DFT results

When a vacancy of O next to a vacancy of O in hexagonal La2O3 in P-3m1 (charge +1, spin 1/2, on the O site with 6 La at a mean 2.73 Å and the O site with 4 La at a mean 2.39 Å, about Cs symmetry, nucleus: La with 6 O at 2.33 to 2.76 Å, 3.75 Å from the atom with the most spin) is calculated with hybrid DFT (HSE06) (remark: hardly checked against measurements for such a metal; the orbital term is left out, and may be large; the isotropic part lacks core polarization), the smallest-magnitude principal value of the ¹³⁹La hyperfine tensor is -87.9 MHz, the lanthanum-139 principal hyperfine constant A_2 (second largest in magnitude) is -95.9 MHz and the lanthanum-139 principal hyperfine constant A_zz (largest in magnitude) is -121 MHz.